Computed values

When Co2Ni in Pnma is calculated with r²SCAN (remark: metallic, and in good metals electrons carry most of the heat), the ratio of bulk modulus to shear modulus is 2.23, the P-wave velocity V_P is 6.17 km/s, the transverse sound velocity is 3.27 km/s, the average speed of sound is 3.65 km/s, the Debye temp. is 494 K and the minimum lattice thermal conductivity κ_min is 1.5 W/m-K. When Ti₂NiP₅ in Pnma is calculated with r²SCAN (remark: metallic, and in good metals electrons carry most of the heat), the ratio of bulk modulus to shear modulus is 1.42, the P-wave velocity V_P is 7.90 km/s, the transverse sound velocity is 4.77 km/s, the average speed of sound is 5.27 km/s, the Debye temp. is 646 K and the minimum lattice thermal conductivity κ_min is 1.6 W/m-K. When C6H5NO5S in P-1 is calculated with r2SCAN+rVV10, the ratio of bulk modulus to shear modulus is 2.04, the P-wave velocity V_P is 4.41 km/s, the transverse sound velocity is 2.40 km/s, the average speed of sound is 2.68 km/s, the Debye temp. is 371 K and the minimum lattice thermal conductivity κ_min is 1.1 W/m-K. We ran r²SCAN on Ca6AgIn5 in P2/m (remark: metallic, and in good metals electrons carry most of the heat) and found that its ratio of bulk modulus to shear modulus is 1.79, its P-wave velocity V_P is 3.82 km/s, its transverse sound velocity is 2.16 km/s, its average speed of sound is 2.40 km/s, its Debye temp. is 236 K and its minimum lattice thermal conductivity κ_min is 0.49 W/m-K. We ran r²SCAN on CaLaMgTaO₆ in Pc and found that its ratio of bulk modulus to shear modulus is 1.83, its P-wave velocity V_P is 6.40 km/s, its transverse sound velocity is 3.60 km/s, its average speed of sound is 4.01 km/s, its Debye temp. is 516 K and its minimum lattice thermal conductivity κ_min is 1.4 W/m-K. When MgFeTiO₄ in P4₁22 is calculated with r2SCAN+U, the ratio of bulk modulus to shear modulus is 2.50, the P-wave velocity V_P is 7.76 km/s, the transverse sound velocity is 3.96 km/s, the average speed of sound is 4.44 km/s, the Debye temp. is 596 K and the minimum lattice thermal conductivity κ_min is 1.8 W/m-K. We ran r2SCAN+rVV10 on La₆ScSe₈ in Fm-3m (remark: metallic, and in good metals electrons carry most of the heat) and found that its ratio of bulk modulus to shear modulus is 1.99, its P-wave velocity V_P is 4.42 km/s, its transverse sound velocity is 2.43 km/s, its average speed of sound is 2.70 km/s, its Debye temp. is 262 K and its minimum lattice thermal conductivity κ_min is 0.54 W/m-K. We ran r²SCAN on CeHf₃O₈ in P1 and found that its ratio of bulk modulus to shear modulus is 2.18, its P-wave velocity V_P is 6.00 km/s, its transverse sound velocity is 3.20 km/s, its average speed of sound is 3.58 km/s, its Debye temp. is 468 K and its minimum lattice thermal conductivity κ_min is 1.3 W/m-K. We ran r²SCAN on ScPd₅Ge in P4/mmm (remark: metallic, and in good metals electrons carry most of the heat) and found that its ratio of bulk modulus to shear modulus is 2.46, its P-wave velocity V_P is 5.06 km/s, its transverse sound velocity is 2.60 km/s, its average speed of sound is 2.91 km/s, its Debye temp. is 345 K and its minimum lattice thermal conductivity κ_min is 0.90 W/m-K. When ordered Hg₀.₂Cd₀.₈Se in R3m is calculated with r2SCAN+rVV10, the ratio of bulk modulus to shear modulus is 3.83, the P-wave velocity V_P is 3.45 km/s, the transverse sound velocity is 1.52 km/s, the average speed of sound is 1.72 km/s, the Debye temp. is 167 K and the minimum lattice thermal conductivity κ_min is 0.39 W/m-K. We ran r²SCAN on TaNb₃N in P2/m (remark: metallic, and in good metals electrons carry most of the heat) and found that its ratio of bulk modulus to shear modulus is 2.31, its P-wave velocity V_P is 5.89 km/s, its transverse sound velocity is 3.08 km/s, its average speed of sound is 3.45 km/s, its Debye temp. is 411 K and its minimum lattice thermal conductivity κ_min is 1.1 W/m-K. When NaAlMo₂O₈ in C2/c is calculated with r²SCAN, the ratio of bulk modulus to shear modulus is 1.88, the P-wave velocity V_P is 4.56 km/s, the transverse sound velocity is 2.54 km/s, the average speed of sound is 2.83 km/s, the Debye temp. is 350 K and the minimum lattice thermal conductivity κ_min is 0.92 W/m-K. We ran r²SCAN on Tb in P6₃/mmc (remark: metallic, and in good metals electrons carry most of the heat) and found that its ratio of bulk modulus to shear modulus is 1.53, its P-wave velocity V_P is 2.98 km/s, its transverse sound velocity is 1.76 km/s, its average speed of sound is 1.95 km/s, its Debye temp. is 183 K and its minimum lattice thermal conductivity κ_min is 0.36 W/m-K. When Tb (hcp, P63/mmc) is measured, the longitudinal speed of sound is 2920 m/s, or 2.92 km/s. When Tb (α', Cmcm) is measured, the Debye temperature is 169.6 K (calorimetric, value at 0 K). We ran r²SCAN on Mg₂Rh₃Sn in P-3m1 (remark: metallic, and in good metals electrons carry most of the heat) and found that its ratio of bulk modulus to shear modulus is 1.80, its P-wave velocity V_P is 5.56 km/s, its transverse sound velocity is 3.14 km/s, its average speed of sound is 3.49 km/s, its Debye temp. is 420 K and its minimum lattice thermal conductivity κ_min is 1.1 W/m-K. When Zn₃Mn₃O₈ in C2/m is calculated with r2SCAN+U, the ratio of bulk modulus to shear modulus is 2.69, the P-wave velocity V_P is 6.94 km/s, the transverse sound velocity is 3.46 km/s, the average speed of sound is 3.89 km/s, the Debye temp. is 527 K and the minimum lattice thermal conductivity κ_min is 1.6 W/m-K. We ran r²SCAN on Sr₃Pd₂Ga₄ in C2/m (remark: metallic, and in good metals electrons carry most of the heat) and found that its ratio of bulk modulus to shear modulus is 2.45, its P-wave velocity V_P is 3.69 km/s, its transverse sound velocity is 1.90 km/s, its average speed of sound is 2.13 km/s, its Debye temp. is 217 K and its minimum lattice thermal conductivity κ_min is 0.49 W/m-K. When C5H8N6O in P-1 is calculated with r2SCAN+rVV10, the ratio of bulk modulus to shear modulus is 1.78, the P-wave velocity V_P is 4.47 km/s, the transverse sound velocity is 2.53 km/s, the average speed of sound is 2.81 km/s, the Debye temp. is 410 K and the minimum lattice thermal conductivity κ_min is 1.3 W/m-K. We ran r²SCAN on ErMg2 in P63/mmc (remark: metallic, and in good metals electrons carry most of the heat) and found that its ratio of bulk modulus to shear modulus is 1.75, its P-wave velocity V_P is 4.16 km/s, its transverse sound velocity is 2.37 km/s, its average speed of sound is 2.64 km/s, its Debye temp. is 267 K and its minimum lattice thermal conductivity κ_min is 0.57 W/m-K. When ordered Ba₀.₂₅Sr₀.₇₅Pt₂ in R3m is calculated with r²SCAN (remark: metallic, and in good metals electrons carry most of the heat), the ratio of bulk modulus to shear modulus is 2.44, the P-wave velocity V_P is 3.82 km/s, the transverse sound velocity is 1.96 km/s, the average speed of sound is 2.20 km/s, the Debye temp. is 240 K and the minimum lattice thermal conductivity κ_min is 0.58 W/m-K. We ran r²SCAN on Y₈P₃S₄ in C2/m (remark: metallic, and in good metals electrons carry most of the heat) and found that its ratio of bulk modulus to shear modulus is 1.53, its P-wave velocity V_P is 6.07 km/s, its transverse sound velocity is 3.58 km/s, its average speed of sound is 3.97 km/s, its Debye temp. is 416 K and its minimum lattice thermal conductivity κ_min is 0.91 W/m-K. We ran r²SCAN on CuZn₂AsO₆ in C2/c and found that its ratio of bulk modulus to shear modulus is 3.01, its P-wave velocity V_P is 6.43 km/s, its transverse sound velocity is 3.08 km/s, its average speed of sound is 3.47 km/s, its Debye temp. is 472 K and its minimum lattice thermal conductivity κ_min is 1.5 W/m-K. We ran r²SCAN on Tb₃Ni₁₃B₂ in P6/mmm (remark: metallic, and in good metals electrons carry most of the heat) and found that its ratio of bulk modulus to shear modulus is 2.07, its P-wave velocity V_P is 5.50 km/s, its transverse sound velocity is 2.98 km/s, its average speed of sound is 3.33 km/s, its Debye temp. is 427 K and its minimum lattice thermal conductivity κ_min is 1.2 W/m-K. When IrCu2Zn5 in I4/mmm is calculated with r²SCAN (remark: metallic, and in good metals electrons carry most of the heat), the ratio of bulk modulus to shear modulus is 2.73, the P-wave velocity V_P is 4.66 km/s, the transverse sound velocity is 2.31 km/s, the average speed of sound is 2.59 km/s, the Debye temp. is 328 K and the minimum lattice thermal conductivity κ_min is 0.93 W/m-K. We ran r2SCAN+rVV10 on Sr₃LaTe₄ in Cmmm (remark: metallic, and in good metals electrons carry most of the heat) and found that its ratio of bulk modulus to shear modulus is 1.69, its P-wave velocity V_P is 3.77 km/s, its transverse sound velocity is 2.17 km/s, its average speed of sound is 2.41 km/s, its Debye temp. is 218 K and its minimum lattice thermal conductivity κ_min is 0.42 W/m-K.